DFT results

- Ru at the Σ9 (114)[1-10] symmetric tilt grain boundary in fcc Cu, substituting for Cu, 3.69 solute atoms per nm²: r²SCAN (remark: a lower structure may exist) shortest Ru-Ru distance 2.53 Å, shortest Ru-Cu distance 2.67 Å, Bader charge of the Ru solute -0.14 e, expansion normal to the boundary, relative to the clean one 0.07 Å